Task: estimate the DFT (PBEsol) result for a (001) film of Li2CuSn2 (about 10 Å thick).
Answer: work function φ 3.8 eV

Task: estimate the DFT (r2SCAN) result for a film, in (001) orientation, of intermetallic Au<sub>5</sub>Cu<sub>4</sub> (about 7 Å thick) (remark: doubtful).
Answer: work function φ 4.7 eV